r²SCAN+rVV10 predicts that C₁₄H₁₀F₂N₂ (P2₁/c) has a d_NN(C–H) of 1.08 Å, a d_NN(C–N) of 1.29 Å, a d_NN(C–F) of 1.36 Å and a shortest C–C bond length of 1.38 Å.
r²SCAN predicts that Ca₂Ni₃Ge₂ (C2/m) has a d_NN(Ni–Ge) of 2.31 Å and a d_NN(Ca–Ge) of 2.98 Å.